Simulation summary

Q: What does rev-vdW-DF2 give for monoclinic N3Sc2Y (space group C2/m, monoclinic) (remark: doubtful: it includes the strain energy of another functional's geometry)?
A: The formation energy is -2.0 eV/atom.

Q: What does rev-vdW-DF2 give for hexagonal MoReS8W2 (space group P-6m2, hexagonal) (remark: doubtful: it includes the strain energy of another functional's geometry)?
A: The formation energy is -0.8 eV/atom.